Task: estimate the rev-vdW-DF2 result for TaMo3S6Te2 [Cm] (remark: doubtful: it includes the strain energy of another functional's geometry).
Answer: E_f -0.9 eV/atom

Q: What does r2SCAN give for ordered In0.5Ga0.5AlBP3 [#1]?
A: The E_f is -0.4 eV/atom.

Task: estimate the mBEEF result for a sheet of ScIBr [P21/m] (1 layer) (remark: doubtful: it includes the strain energy of another functional's geometry).
Answer: E_f -1.5 eV/atom

Task: estimate the PET-OMat-S (machine-learned potential) result for TaNbMoP3 [#8].
Answer: E_f -0.8 eV/atom